hexagonal Lu3CuZn2In3 intermetallic [P-62m, #189] (element: H) was studied in the filling of voids (a learned potential's choice of filling), where its H atoms taken up per formula unit equals 2.
L12 Mn3Ir [Pm-3m, #221] (element: H) was studied in the filling of voids (a learned potential's choice of filling), where its H atoms taken up per formula unit equals 1.